- gas-phase reaction Al(iPr)3 + H2O → Al(iPr)2(OH) + C3H8: r²SCAN-D4//PBE0-D3(BJ) (remark: not checked against measurements) molar enthalpy of reaction, Δ_rH_m, at 298 K -166.3 kJ mol⁻¹
- gas-phase reaction HfI4 + Si(OH)(OSiH3)3 → Hf(OSi(OSiH3)3)I3 + HI, second reactant: a molecular model of a lone silanol; surface modeled: silica: PW6B95-D3(BJ)//ωB97X-D3(BJ) (remark: not checked against measurements) H(products) − H(reactants) at 298 K -39.5 kJ mol⁻¹
- gas-phase oxidative addition Pt(CH3)2(cod) + CH3OH → PtH(CH3O)(CH3)2(cod), cod: 1,5-cyclooctadiene: r²SCAN-D4//ωB97X-D3(BJ) (remark: the same calculation in ωB97M-V missed its lab check on transition metals' reaction enthalpies; the path may end in a higher isomer of the product) H(products) − H(reactants) at 298 K 79.8 kJ mol⁻¹
- the gas-phase reaction Mn(acac)2 + H2O → Mn(OH)(acac) + Hacac, acac: acetylacetonato: r²SCAN-D4//PBE0-D3(BJ) (remark: not checked against measurements) molar enthalpy of reaction, Δ_rH_m, at 298 K 100.0 kJ mol⁻¹
- the gas-phase ligand exchange InF3 + Zn(C2H5)2 → In(C2H5)F2 + Zn(C2H5)F: ωB97M-V//ωB97X-D3(BJ) (remark: not checked against measurements) H(products) − H(reactants) at 298 K -84.4 kJ mol⁻¹, Gibbs free energy change for the reaction at 100 °C and 1 bar -86.4 kJ mol⁻¹, Gibbs free energy change for the reaction at 200 °C and 1 bar -86.9 kJ mol⁻¹, Gibbs free energy change for the reaction at 300 °C and 1 bar -87.4 kJ mol⁻¹, Gibbs free energy change for the reaction at 400 °C and 1 bar -87.9 kJ mol⁻¹
- gas-phase reaction CH3C(O)NCH2 → CH2NCO + CH3: PBE0-D3(BJ) 298 K enthalpy of reaction 269.7 kJ mol⁻¹, ΔS_reaction (T = 298 K, P = 1 bar) 159 J/(mol K)
- the gas-phase oxidative addition MoCl4 + NH3 → MoH(NH2)Cl4: r²SCAN-D4//ωB97X-D3(BJ) (remark: the same calculation in ωB97M-V missed its lab check on transition metals' reaction enthalpies; a species has a lower, rearranged form) H(products) − H(reactants) at 298 K 77.3 kJ mol⁻¹
- the gas-phase reaction AlH3 + NH3 → AlH2(NH2) + H2: r²SCAN-D4//PBE0-D3(BJ) (remark: not checked against measurements) molar enthalpy of reaction, Δ_rH_m, at 298 K -95.9 kJ mol⁻¹
- gas-phase reaction W(CH3)6 → W(CH3)5 + CH3: CCSD(T)//PBE0-D3(BJ) 298 K enthalpy of reaction 157.1 kJ mol⁻¹
- gas-phase reaction of Co(CO)3 with SiH4 giving the oxidative-addition product CoH(SiH3)(CO)3: ωB97M-V//ωB97X-D3(BJ) (remark: this method missed its lab check on transition metals' reaction enthalpies; the bond is only partly broken in the product) H(products) − H(reactants) at 298 K -47.8 kJ mol⁻¹, Gibbs free energy change for the reaction at 100 °C and 1 bar -1.3 kJ mol⁻¹, Gibbs free energy change for the reaction at 200 °C and 1 bar 11.5 kJ mol⁻¹, Gibbs free energy change for the reaction at 300 °C and 1 bar 24.2 kJ mol⁻¹, Gibbs free energy change for the reaction at 400 °C and 1 bar 36.7 kJ mol⁻¹
- gas-phase reaction Zn(iPr)Cl → ZnHCl + propene: ωB97M-V//PBE0-D3(BJ) (remark: not checked against measurements) molar enthalpy of reaction, Δ_rH_m, at 298 K 83.9 kJ mol⁻¹, Gibbs free energy of reaction at 298 K and 1 bar 39 kJ mol⁻¹, Gibbs free energy of reaction at 500 K and 1 bar 7 kJ mol⁻¹, Gibbs free energy of reaction at 700 K and 1 bar -25 kJ mol⁻¹
- gas-phase ligand exchange MoH2Cp2 + Al(C2H5)3 → MoH(C2H5)Cp2 + AlH(C2H5)2: r²SCAN-D4//ωB97X-D3(BJ) (remark: not checked against measurements) H(products) − H(reactants) at 298 K 68.1 kJ mol⁻¹
- gas-phase reaction HfBr3 → HfBr2 + Br: PBE0-D3(BJ) (remark: not checked against measurements) 298 K enthalpy of reaction 440.0 kJ mol⁻¹, ΔS_reaction (T = 298 K, P = 1 bar) 121 J/(mol K)
- the gas-phase abstraction InCl3 + SiCl3 → InCl2 + SiCl4: CCSD(T)//ωB97X-D3(BJ) H(products) − H(reactants) at 298 K -94.4 kJ mol⁻¹
- the gas-phase reaction Be(OiPr)2 → BeH(OiPr) + Me2CO: PBE0-D3(BJ) (remark: not checked against measurements) molar enthalpy of reaction, Δ_rH_m, at 298 K 188.9 kJ mol⁻¹, entropy of reaction, ΔS_rxn (T = 298 K, P = 1 bar) 170 J/(mol K)
- the gas-phase reaction MoCp(allyl)(CO)2 + H2 → MoCpH(CO)2 + propene: ωB97M-V//PBE0-D3(BJ) (remark: not checked against measurements; a ground state's spin is unsure) molar enthalpy of reaction, Δ_rH_m, at 298 K 129.3 kJ mol⁻¹, Gibbs free energy of reaction at 298 K and 1 bar 105 kJ mol⁻¹, Gibbs free energy of reaction at 500 K and 1 bar 90 kJ mol⁻¹, Gibbs free energy of reaction at 700 K and 1 bar 75 kJ mol⁻¹
- formation of SiCl(CH2)(CH3)2 and H2 from SiCl(CH3)3 and a free H atom via gas-phase abstraction: CCSD(T)//ωB97X-D3(BJ) H(products) − H(reactants) at 298 K -10.3 kJ mol⁻¹
- gas-phase reaction P(NMe2)3 + NH3 → P(NH2)(NMe2)2 + HNMe2: r²SCAN-D4//PBE0-D3(BJ) (remark: not checked against measurements) molar enthalpy of reaction, Δ_rH_m, at 298 K 10.0 kJ mol⁻¹
- the gas-phase reaction Ga(OMe)3 → GaH(OMe)2 + HCHO: ωB97M-V//PBE0-D3(BJ) (remark: not checked against measurements) molar enthalpy of reaction, Δ_rH_m, at 298 K 116.8 kJ mol⁻¹, Gibbs free energy of reaction at 298 K and 1 bar 72 kJ mol⁻¹, Gibbs free energy of reaction at 500 K and 1 bar 38 kJ mol⁻¹, Gibbs free energy of reaction at 700 K and 1 bar 4 kJ mol⁻¹
- gas-phase reaction CoH(PF3)4 → Co(PF3)4 + H: rev-vdW-DF2//PBE0-D3(BJ) (remark: not checked against measurements) 298 K enthalpy of reaction 305.7 kJ mol⁻¹
- the gas-phase reaction Mo(O)HCl2 → MoOCl + HCl: ωB97M(2)//PBE0-D3(BJ) (remark: not checked against measurements) molar enthalpy of reaction, Δ_rH_m, at 298 K 245.9 kJ mol⁻¹
- gas-phase reaction Si(OMe)4 → SiH(OMe)3 + HCHO: ωB97M(2)//PBE0-D3(BJ) (remark: not checked against measurements) molar enthalpy of reaction, Δ_rH_m, at 298 K 203.6 kJ mol⁻¹
- gas-phase ligand-exchange reaction MoO2Cl2 + Al(C2H5)3 → MoO2(C2H5)Cl + Al(C2H5)2Cl: r²SCAN-D4//ωB97X-D3(BJ) (remark: not checked against measurements) H(products) − H(reactants) at 298 K -63.0 kJ mol⁻¹
- the gas-phase reaction W(OtBu)5 → W(OH)(OtBu)4 + Me2C=CH2: ωB97M-V//PBE0-D3(BJ) (remark: not checked against measurements) molar enthalpy of reaction, Δ_rH_m, at 298 K 52.6 kJ mol⁻¹, Gibbs free energy of reaction at 298 K and 1 bar -6 kJ mol⁻¹, Gibbs free energy of reaction at 500 K and 1 bar -47 kJ mol⁻¹, Gibbs free energy of reaction at 700 K and 1 bar -87 kJ mol⁻¹
- gas-phase reaction RuCl3 + SiH4 → RuHCl2 + SiH3Cl: r²SCAN-D4//PBE0-D3(BJ) (remark: not checked against measurements) molar enthalpy of reaction, Δ_rH_m, at 298 K -46.6 kJ mol⁻¹
- the gas-phase reaction W(O)Et4 → W(O)HEt3 + C2H4: ωB97M-V//PBE0-D3(BJ) (remark: not checked against measurements) molar enthalpy of reaction, Δ_rH_m, at 298 K 76.9 kJ mol⁻¹, Gibbs free energy of reaction at 298 K and 1 bar 28 kJ mol⁻¹, Gibbs free energy of reaction at 500 K and 1 bar -5 kJ mol⁻¹, Gibbs free energy of reaction at 700 K and 1 bar -36 kJ mol⁻¹
- gas-phase abstraction reaction of SiH4 with OH to give SiH3 and H2O: PW6B95-D3(BJ)//ωB97X-D3(BJ) H(products) − H(reactants) at 298 K -105.6 kJ mol⁻¹
- gas-phase reaction SnMe3(NEt2) → SnHMe3 + EtN=CHMe: ωB97M(2)//PBE0-D3(BJ) (remark: not checked against measurements) molar enthalpy of reaction, Δ_rH_m, at 298 K 73.4 kJ mol⁻¹
- gas-phase oxidative addition Ir(C2H4)Cp + CH3CH2I → Ir(C2H4)(C2H5)CpI: PBE0-D3(BJ)//ωB97X-D3(BJ) (remark: the same calculation in ωB97M-V missed its lab check on transition metals' reaction enthalpies) H(products) − H(reactants) at 298 K -200.4 kJ mol⁻¹
- gas-phase oxidative addition Ru(chd)(CO)2 + HCl → RuH(chd)Cl(CO)2, chd: 1,3-cyclohexadiene: PW6B95-D3(BJ)//ωB97X-D3(BJ) (remark: the same calculation in ωB97M-V missed its lab check on transition metals' reaction enthalpies; the path may end in a higher isomer of the product) H(products) − H(reactants) at 298 K -95.2 kJ mol⁻¹
- gas-phase reaction Zr(vinyl)(NMe2)3 → ZrH(NMe2)3 + C2H2: r²SCAN-D4//PBE0-D3(BJ) (remark: not checked against measurements) molar enthalpy of reaction, Δ_rH_m, at 298 K 190.8 kJ mol⁻¹
- the gas-phase reaction SnH3(hmds) → SnH2 + SiMe3(NHSiMe3), hmds: bis(trimethylsilyl)amido: ωB97M(2)//PBE0-D3(BJ) (remark: not checked against measurements) molar enthalpy of reaction, Δ_rH_m, at 298 K 87.5 kJ mol⁻¹